DFT results

| crystal | symmetry | system | method | remark | result |
|---|---|---|---|---|---|
| TaRuCu3Pt | Cm | Cm order with 33% unlike pairs | r²SCAN | - | formation energy -0.06 eV per atom |
| CrB | Cmcm | +4.5% shear strain between [001] and [010] | r2SCAN+rVV10 | - | density of states within about 0.2 eV of the Fermi level 0.602 states/eV per atom; mean Fermi velocity 3.644 10⁵ m/s; energy relative to the unstrained cell 12.60 meV/atom; shear stress 10.90 GPa |
| ordered TaPtS3Te0.5Se0.5 | Cm | - | HSE | - | density of states within about 0.4 eV of the Fermi level 0.256 states/eV per atom |
| TiMoS2Te2 | P-6m2 | on the lattice of ZrMoS2Te2 | DFT-LDA | - | magnetic moment 0.00 μB per atom |
| Sn2Ge2SSeTe2 | R3m | - | PET-OMat-S (machine-learned potential) | without LO-TO splitting | highest zone-center phonon 214 cm⁻¹ |
| Cs2LiRhF6 | Fm-3m | on the lattice of Rb2LiRhF6 | r²SCAN | - | onset of strong absorption (10 per μm) 5.682 eV; reflectance at 589 nm 7.656 %; refractive index at 589 nm 1.765; extinction coefficient at 589 nm 0.000; refractive index at 193 nm 2.693; extinction coefficient at 193 nm 0.304 |
| V2TeSe6 | P-31m | on the lattice of Sn2TeSe6 | PBEsol+DMFT | - | largest lasting moment of a d shell in the paramagnet 1.473 μB; largest instantaneous moment of a d shell 2.152 μB; mass enhancement of the quasiparticles 2.651 |
| ZrTaGa4 | P6/mmm | - | rev-vdW-DF2 | doubtful: it includes the strain energy of another functional's geometry | formation energy -0.15 eV per atom |